Computed values

According to PBEsol on HSE06 geometries, C on Al's site next to Ga on Al's site in alpha-Al2O3 (space group R-3c) (charge +2, spin 1/2, about C1 symmetry) has a N↑ − N↓ summed over all Al atoms of -0.01 electrons, a N↑ − N↓ summed over all C atoms of 0.00 electrons, a N↑ − N↓ summed over all Ga atoms of 0.00 electrons and a N↑ − N↓ summed over all O atoms of 1.01 electrons.